Compound; Space group; System; Method; Remark; Result
second transition state in the aqueous oxidation of the Si-H bond of Si(SiH3)(CH3)(OH)-H (a cluster model of silicon with carbon) by peracetic acid; -; "3 further explicit waters, etchant at 1 mol/L, multistep oxidation; at this point: 2 H transfers"; B3LYP-D4/C-PCM; -; "length of the Si–H bond to the leaving group 1.492 Å; abs(ν_imag) 430 1/cm"
β-Si3N4(0001) covered with NH2 (6.0 nm⁻²) and NH (6.0 nm⁻²); -; band of the Si-N stretch of NH2 bonded to Hf and Si (one mode per cell) at the reacting site after the step N-Hf(NH2)(NEtMe)2* + NH3 → N-Hf(NH2)2(NEtMe)* + HNEtMe (earlier: Hf(NEtMe)4 binds at N-H and loses NEtMe as HNEtMe, then NH3 replaces the grafted group's NEtMe with NH2, releasing HNEtMe), lateral cell size 1.5 nm²; PBEsol; "such values missed their lab check in r2SCAN+rVV10; the product may have lower forms"; harmonic normal-mode frequency 778 1/cm
wurtzite GaN; -; oxygen–lithium defect pair (O_N–Li_Ga), M_tot = 1 μ_B at q = 0, M_tot = 0 μ_B at q = -1; r2SCAN; such barriers missed their lab check, and real ones can be far lower; classical electron capture barrier at charge 0 from the configuration coordinate diagram 0.71 eV
bare Ge(100)-p(2×2), buckled-dimer reconstruction; -; reaction MeOH → OMe* + H* (dissociative adsorption), 1.28 nm² slab cell; r²SCAN+rVV10; this method missed its lab check on barriers; "Ea from the adsorbed state 0.83 eV; ETS relative to separated reactants -0.05 eV; reverse activation energy 1.22 eV"
α-cristobalite SiO2(101) surface with 4.9 single silanol groups per nm²; -; "band of the bend of OH bonded to Si (the higher in wavenumber of 2 such; one mode per cell) at the reacting site before the step Hf-O-H* + SiMe3(NMe2) → Hf-O-SiMe3* + HNMe2 (earlier: HfCl4 binds at O-H and loses Cl as HCl, then H2O replaces the grafted group's Cl with OH, releasing HCl (three times)), lateral cell size 1.6 nm²"; PBEsol; such values missed their lab check in r2SCAN+rVV10; harmonic normal-mode frequency 1107 1/cm
TiSi2 (titanium silicide); Cmcm; chromium interstitial migration, setting with a shortest and b longest; r2SCAN; -; "local magnetic moment on Cr in the transition state 2.14 μB; transition-state relaxation volume 22.4 Å^3; nearest chromium-silicon distance at the transition state 2.24 Å; nearest chromium-titanium distance at the transition state 2.54 Å"
non-crystalline In–Ga–Zn oxide with [In]:[Ga]:[Zn] = 3:2:1; -; "In atom (bonded to 6 O; 3.47 Å from the defect) at an O vacancy with one H 6.8 Å away (charge +1; as H on metal; the missing O was bonded to 2 In, 1 Ga and 1 Zn; the metals nearest to the vacant site are Zn at 1.9 Å, In at 1.9 Å, Ga at 2.3 Å, In at 2.5 Å and In at 3.4 Å)"; HSE06 on r²SCAN geometries; "such values missed their lab check, which had only other elements; a learned potential made the glass; includes a lasting rearrangement of the glass; the sign means little, as η is near 1"; ¹¹⁵In quadrupolar coupling constant C_Q 229 MHz
In-for-Ta substitution in amorphous Ir45Ta55; -; averaged over the different sites; r2SCAN; a learned potential made the glass; "net Bader charge of In 0.08 e; QTAIM atomic volume of In 15.9 Å^3; In magnetic moment 0 μB; dNN of In 2.67 Å"
intermetallic Al2La; Fd-3m; Al randomly substituted for La, 18% of La sites, equivalent to 5.9 per 100 total lattice sites; r²SCAN on PBEsol geometries; -; density of states at the Fermi level 0.59 states/(eV atom)
decomposition of surface-bound Ir(CH2CHCH2)3 to surface-bound Ir(CH2CHCH2)2(CH2CHCH) and H on Ir(111) with 5.0 coadsorbed O atoms per nm²; -; simulation cell of 1.61 nm² in the surface plane; rev-vdW-DF2; "this method missed its lab check on clean surfaces' barriers; the barrier may be far too high, as the top wasn't joined to the reactant; the barrier may be too low, as DFT didn't follow the whole path; no saddle, as the path falls straight to the products"; forward barrier on the proposed reaction coordinate, measured from the adsorbed reactant 0.32 eV
exchange reaction AlH(CH3)2(g) + SnCl4(g) → AlH(CH3)Cl(g) + Sn(CH3)Cl3(g); -; -; CCSD(T)//ωB97X-D3(BJ); not checked against measurements; enthalpy of reaction at 298 K -104.5 kJ/mol
reaction ZrCp2Cl2* + AlI2* → ZrCp2Cl* + AlClI2* on Al-terminated D023-ZrAl3(110); -; -; harmonic transition-state theory on RPBE//rev-vdW-DF2; -; log₁₀(k_−1/s⁻¹), reverse step, per site with θ = 1 for each reacting adsorbate, T = 300 °C 6.7
amorphous HfOF2; -; reaction Hf(acac)3* + F* → Hf vacancy + HfF(acac)3(g) at a top Hf atom (originally bonded to 6 F), 1.39 nm² cell; r²SCAN+rVV10; "not checked against measurements; a state may be metastable; crowded by its periodic images; one site of one small amorphous model"; etch product desorption energy 3.81 eV
lone Os ad-atom on Cu(110); -; -; RPBE; "the same calculation in r2SCAN+rVV10 missed its lab check on metal adatoms; the adatom is metastable, as it's lower once it enters or rearranges the surface"; adsorption energy relative to the free atom (negative = bound) -4.257 eV
the gas-phase abstraction Nb((CH3)3CN)(N(CH3)2)3 + CH3 → Nb(CH3C(CH2)(CH3)N)(N(CH3)2)3 + CH4; -; -; ωB97M-V//ωB97X-D3(BJ); -; "transmission coefficient κ (Eckart tunneling, highest TS, 100 °C) 14; transmission coefficient κ (Eckart tunneling, highest TS, 200 °C) 4.5; transmission coefficient κ (Eckart tunneling, highest TS, 300 °C) 2.7; transmission coefficient κ (Eckart tunneling, highest TS, 400 °C) 2"
OH-bearing amorphous Al2O3 in reconstructed form, with HF added at 3.6 per nm²; -; recoil ejection of AlF from the surface, single trajectory, E_recoil = 24.94 eV, AlF with its bridging ligands kicked collectively along the outward normal, 5 Al–O + 1 F–Al bonds to the surface, Al depth 3.63 Å below the top atom, cell area 1.11 nm², 0 K; r²SCAN molecular dynamics; a learned potential made the glass; "potential energy gain after 5.34 fs 2.50 eV; potential energy gain after 11.06 fs 5.91 eV; potential energy gain after 17.29 fs 7.83 eV; potential energy gain after 24.1 fs 9.51 eV; potential energy gain after 31.44 fs 11.56 eV; potential energy gain after 40.92 fs 13.13 eV"